Calculated properties

We ran r²SCAN on a Zn atom (bonded to 5 O; 2.49 Å from the defect) at interstitial H (charge -1; as a hydroxyl; nearest metals Zn at 2.4 Å, Zn at 2.5 Å, Ga at 2.5 Å, Ga at 2.5 Å and In at 2.8 Å) in amorphous InGaZnO4 (remark: not checked against measurements; a learned potential made the glass; metals trap two of the electrons, and in HSE06 such forms are almost never as stable as charge +1; without the cell's charged background, about 0.2 eV higher per unit of positive charge; with the core hole its sign may differ) and found that its initial-state Zn 1s binding-energy shift (relative to its element's mean in the defect-free film) is -0.33 eV and its initial-state Zn 1s binding-energy shift (relative to the same atom without the defect) is -0.41 eV.